Computed values

| compound | symmetry | case | functional | calculated E_g [eV] |
|---|---|---|---|---|
| LiY2VN4 | P2_1, #4 | spin-restricted | DFT (r2SCAN) | 1.35 |